DFT results

At the EAM (force field) level, Pt2AuCu (space group P4/mmm, tetragonal) (lattice parameters set to Ni2AuCu values) shows a lowest optical phonon at the zone centre (negative if imaginary) of 113.6 cm⁻¹.